Calculated properties

formula	space group	expt.	theory	remark	result
ordered Rb<sub>0.75</sub>K<sub>0.25</sub>BaTiNbO<sub>6</sub>	No. 8	-	r²SCAN	without LO-TO splitting	maximum zone-center phonon frequency (no LO-TO splitting) 829 1/cm
Y<sub>2</sub>Sc<sub>3</sub>Se<sub>5</sub>	No. 156	-	r²SCAN	-	shear modulus G 50 GPa; Young's modulus of elasticity 125 GPa
Pt<sub>2</sub>S<sub>5</sub>	No. 47	-	r2SCAN+rVV10	-	atomic volume 19.5 A^3/atom
Sb<sub>2</sub>TeS<sub>2</sub>	No. 166	-	r2SCAN+rVV10	-	K<sub>0</sub> 35 GPa
BiMgCdAlTe<sub>2</sub>	No. 160	-	r2SCAN+rVV10	-	ΔE<sub>f</sub> -0.47 eV per atom
NiAs-type NiTe	-	-	r²SCAN	the magnetic order is undecided	total magnetic moment per atom 0.00 Bohr magnetons per atom
AlCl3	Fddd	AlCl3 (hexagonal): formation enthalpy -704.2 kJ/mol, or -1.825 eV/atom (298 K)	r²SCAN	-	ΔE<sub>f</sub> -1.77 eV per atom
YIr2Ge2	P4/nmm	-	r²SCAN	-	shear modulus G 53 GPa; Young's modulus of elasticity 144 GPa